HF adsorbed on bare α-quartz SiO2(0001), closed by siloxane bridges, coverage 0.70 per nm², intact
functional: HSE06-D3//r2SCAN+rVV10
remark: not checked against measurements
electronic adsorption energy ΔE_ads, exothermic negative: -0.22 eV